According to AMSET in r2SCAN with spin-orbit coupling, anti-ReO3 Cu3N has a Seebeck coefficient calculated with AMSET at 300 K and an electron concentration of 10¹⁹ cm⁻³ of -291 μV/K.